Computed values

1. half-Heusler MgCuSb, Cu_i× center, 24 atoms/cell: r²SCAN displacement d_max of the most displaced host atom 0.077 Å
2. Ir8Cu in I4/mmm: PET-OMAD-S (machine-learned potential) frequency of the lowest Γ-point optical mode (negative values denote imaginary frequencies) 117.1 cm-1
3. ordered ThTlAuSe0.5S2.5 in Amm2, no. 38: GGA-PBEsol (remark: doubtful) electron effective mass 0.67 mₑ
4. (100) BaPd2InAl surface in P4/nmm, no. 129, 4.6 Å thick film: GGA-PBEsol surface energy σ 0.77 J/m2
5. (100) ScFe4As2 surface in P42/mnm, no. 136, 10.4 Å thick film: r²SCAN (remark: doubtful) surface energy σ 1.47 J/m2
6. (100) AlB2P2As surface in C2, no. 5, 15.4 Å thick film: vdW-DF3-opt1 EA 4.53 eV
7. Ga12Sn3Sb6TeS2 in Fmm2, no. 42: r²SCAN G_VRH 30.03 GPa, Hill Young's modulus EH 74.84 GPa, maximum zone-centre vibrational frequency of the computational cell 254.7 cm-1, ΔH_mix relative to Ga4SnSb2Te (Fmm2) and Ga4SnSb2S (Fmm2) -4.867 meV atom⁻¹, isotropic Poisson ratio (VRH) 0.246, speed of sound (longitudinal, polycrystalline) 4.117 km s⁻¹
8. Mg2Ag3Cd3 in P-6m2, no. 187, Ag_Mg× center (site 2 of 2), 24 atoms per supercell, pure elements as reference: r²SCAN ΔEf 0.36 eV
9. ordered Ba0.5Ca1.5AuO2Cl in Pm, no. 6: TM (remark: doubtful) electron effective mass 0.74 mₑ
10. LaNi2SnP in P4/nmm, no. 129: PBEsol+DMFT largest screened d-shell local moment in the paramagnetic phase 0.108 Bohr magnetons, maximum short-time (τ = 0) d-shell moment 1.003 Bohr magnetons, ratio of the quasiparticle effective mass to the band mass 1.274
11. HgZn7S8 in Cm, neutral S vacancy (site 3 of 8), 32-atom cell: r²SCAN avg. 1NN radial relaxation around the defect (+ outward, − inward) -0.137 Å, displacement d_max of the most displaced host atom 0.649 Å
12. TaNb3O8 in Immm, (001) surface, 7.0 Å film: r²SCAN average nearest-neighbor distance ⟨dNN⟩ 1.938 Å
13. TiMo2Al8 in Cm, no. 8, Mg_Ti center, on 1 of 5 sublattice sites: HSE substitution energy 1.54 eV
14. AuAg3In2 in P3m1, no. 156, Cd_Ag center (site 4 of 6), on 1 of 24 sublattice sites: HSE substitution energy -0.11 eV
15. TiCo5 in Cmmm: LDA mean density of states in a window of roughly ±0.2 eV centred on EF 1.118 states/eV per atom, spin polarisation of the electronic states near the Fermi level -40.92 %, maximum atom-resolved spin moment 1.260 Bohr magnetons
16. MoSi2, (001) film, about 8 Å thick, with Ge for the outermost Si: GGA-PBEsol mean density of states in a window of roughly ±0.2 eV centred on EF 0.578 states/eV per atom
17. SrWO4 in Cmc21: GGA-PBEsol lattice parameter a 3.868 Å, unit-cell parameter b 14.55 Å, lattice parameter c 5.694 Å, D_calc 6.955 g cm⁻³, average nearest-neighbor distance ⟨dNN⟩ 1.965 Å, shortest interatomic distance d_min 1.791 Å [measured: SrWO4 (scheelite, I41/a): density 6.35 g/cm³ (calculated from X-ray cell)]
18. (100) Zr5Ru surface in C2/m, no. 12, 5.1 Å thick film: GGA-PBEsol surface energy σ 1.66 J/m2
19. TaNb2MoS8 in P1, no. 1, Fe_Nb center (site 2 of 2), on 1 of 4 sublattice sites: rVV10 mean density of states in a window of roughly ±0.4 eV centred on EF 0.489 states/eV per atom, spin polarisation of the electronic states near the Fermi level 8.66 %, net spin magnetic moment per cell 0.748 Bohr magnetons, maximum atom-resolved spin moment 0.637 Bohr magnetons
20. WMo2STeSe4 in Cm, no. 8: r2SCAN+rVV10 D_calc 7.422 g cm⁻³, average nearest-neighbor distance ⟨dNN⟩ 2.511 Å, lattice parameter a 17.25 Å, unit-cell parameter b 3.325 Å, lattice parameter c 6.943 Å, conventional unit cell angle β 107.0 degrees
21. Hf2TiO6 in P42/mnm, no. 136: HSE lattice parameter a 4.751 Å, lattice parameter c 9.397 Å, D_calc 7.842 g cm⁻³, average nearest-neighbor distance ⟨dNN⟩ 1.993 Å, shortest interatomic distance d_min 1.961 Å
22. (001) In2BiTe surface in Cmcm, no. 63, 15.3 Å thick film: r2SCAN+D4 workfunction 4.35 eV
23. ordered LaCoGe0.5Si0.5 in P4mm, no. 99: GGA-PBEsol mean density of states in a window of roughly ±0.4 eV centred on EF 0.725 states/eV per atom, spin polarisation of the electronic states near the Fermi level 13.25 %, maximum atom-resolved spin moment 0.409 Bohr magnetons
24. (100) TiAl6 surface in C2/m, no. 12, 4.7 Å thick film: r²SCAN calculated energy band gap 0.00 eV
25. Cs2PbSn2Te4 in C2/m, (010) surface, 6.6 Å film: HSE03 EA 2.93 eV
26. ordered Sn0.25Ge0.375Si0.375 in Amm2, no. 38, Al_Sn center, on 1 of 8 sublattice sites: HSE (remark: doubtful: it includes the strain energy of another functional's geometry) substitution energy 0.31 eV
27. Hf5Fe4Pd in P4/mmm, (101) surface, 9.1 Å film: r²SCAN surface energy σ 2.74 J/m2
28. cubic rubidium nickel fluoride in Pm-3m, no. 221, Rb_i× center, 30 atoms/cell: GGA-PBEsol displacement d_max of the most displaced host atom 0.560 Å
29. Co3Cu2Al8 in Cmmm, no. 65: PET-OMat-S (machine-learned potential) frequency of the lowest Γ-point optical mode (negative values denote imaginary frequencies) 85.08 cm-1
30. RuCu4Al5 in Cm, no. 8, Cu_Al× center (next to 3 Al, 7 Cu and 1 Ru), 30 atoms/cell: HSE mean density of states in a window of roughly ±0.4 eV centred on EF 0.287 states/eV per atom
31. HfNb3CN2 in C2, no. 5, Si_C center, on 1 of 5 sublattice sites: GGA-PBEsol mean density of states in a window of roughly ±0.4 eV centred on EF 0.420 states/eV per atom
32. Na2ZnSnS4 in I-42m: HSE calculated energy band gap 2.60 eV [measured: Na2ZnSnS4 (tetragonal, I-4): band gap 3.1 eV]